DFT results

cupric molybdate-III was studied in PBEsol+SOC (remark: not the ground state), where its net magnetic moment μ equals 0.2 μB/atom.